Calculated properties

## Al<sub>4</sub>Fe<sub>3</sub>(100) surface in I4/mmm, 4.5 Å slab
GGA-PBEsol results
net magnetic moment μ: 0.89 μB/atom

## Au<sub>2</sub>Ni in C2/m
EAM (force field) results
bulk modulus B<sub>0</sub>: 153 GPa

## PtSn<sub>2</sub>TiS<sub>8</sub> in P2/m, neutral platinum self-interstitial, 24-site supercell
r2SCAN+D3(BJ)-ATM+SOC results
DOS within ~0.4 eV of E<sub>F</sub>: 0.077 states/eV per atom

## TiTaZrHfO<sub>8</sub> in P2
SevenNet-l3i5 (machine-learned potential) results
speed of sound (shear waves, polycrystal): 2.474 km/s
Debye temperature from elastic wave velocities: 348.0 K

## ZrTiPd in I4mm
GGA-PBEsol results
DOS within ~0.2 eV of E<sub>F</sub>: 0.780 states/eV per atom
average electron speed at the Fermi level: 3.367 10⁵ m/s
VRH shear modulus G: 49.93 GPa
polycrystalline Young's modulus (Hill): 134.2 GPa
elastic stiffness coefficient c<sub>11</sub>: 215.1 GPa
elastic stiffness coefficient c<sub>12</sub>: 92.84 GPa

## V3Co in Pm-3n, Hf substituting for V, 1 in 24
r²SCAN results
ΔE<sub>sub</sub>: 0.94 eV

## PdV(100) surface in Pnma, 9.2 Å slab
HSE results
net magnetic moment μ: 1.24 μB/atom

## stannite SnHgCu<sub>2</sub>Te<sub>4</sub>, bismuth dopant on a tin site, substitution level 1/4
HSE results
remark: doubtful: the moment doesn't fit the electron count, so bands are partly filled on this k-mesh
computed HOMO-LUMO energy gap ΔE<sub>HL</sub>: 0.000 eV
net spin magnetic moment per cell: 0.500 μB
maximum spin magnetic moment on a single atom: 0.042 μB

## La3AuAg3 in Imm2, (100) surface, 5.6 Å film
HSE results
vacuum work function: 3.22 eV

## Cd<sub>3</sub>Mg<sub>2</sub>S<sub>3</sub>Se<sub>2</sub>(100) surface in Imm2, 6.2 Å slab
AM05 results
γ<sub>surf</sub>: 0.48 J m⁻²

## Y3MnAl3Ge2 in P-62m
GGA-PBEsol results
remark: not the ground state
ΔH<sub>f</sub>: -0.68 eV per atom

## Ba6ScPbO2 in Fm-3m
LDA results
volume: 31.1 Å^3/atom

## Cr3CN in Cmcm, (110) surface, 10.5 Å film
r²SCAN results
DOS within ~0.2 eV of E<sub>F</sub>: 0.842 states/eV per atom

## Al<sub>2</sub>GaInSb<sub>4</sub> in P-42m, neutral antimony vacancy, 32-site supercell
r²SCAN results
mean outward NN displacement Δr around the defect: -0.498 Å
largest displacement of a host atom: 2.924 Å

## Pd<sub>4</sub>Hf<sub>3</sub>Mg in P4/mmm
r2SCAN+SOC results
DOS within ~0.4 eV of E<sub>F</sub>: 0.733 states/eV per atom

## SrPdZnGe2 in I-4m2, (100) surface, 6.4 Å film
r²SCAN results
γ<sub>surf</sub>: 1.03 J m⁻²